| Crystal | Symmetry | Case | Method | Frequency of the lowest Γ-point optical mode (negative values denote imaginary frequencies) [cm-1] |
|---|---|---|---|---|
| Na5PH2 | P4/mmm | - | PBE+D3(BJ) | 109.2 |
| fluorite-type cobalt disilicide | - | -1.5% biaxial strain in the (111) plane, other dimensions held | SevenNet-l3i5 (machine-learned potential) | 309.7 |
| Y3Sc4InN8 | Pmmm | - | DFT (PBEsol) | -92.63 |
| ordered AlP0.4As0.4Sb0.2 | Imm2, No. 44 | - | DFT (PBEsol) | 58.12 |